First-principles data

* triclinic TlSbSeS [P-1], antimony-121 Mössbauer spectra: r2SCAN+rVV10 isomer shift (IS) at the Sb site relative to InSb -4.12 mm/s, Sb quadrupole coupling constant 10.20 mm/s, Sb-site Vzz -23.3 ×10²¹ V/m², asymmetry parameter η of the Sb EFG tensor 0.53